Computed values

the reaction CO2* → CO* + O* on Si-terminated tetragonal MoSi2(112) precovered with 7.3 O per nm², 1.24 nm² cell by harmonic transition-state theory on r2SCAN+rVV10//rev-vdW-DF2 (remark: the same calculation in rev-vdW-DF2 missed its lab check on clean surfaces' barriers; the layer has a lower arrangement that the search missed; the surface itself rearranges; counts from the reactant's rearranged layer; the top may be too high, as its layer is in a higher form than the reactant's; may include a further rebuilding of the surface; any barrier to entering the layer is left out; only an estimate, as no saddle converged) => log10 of the reaction probability per collision from the gas (300 °C, if the layer doesn't block it) -4.4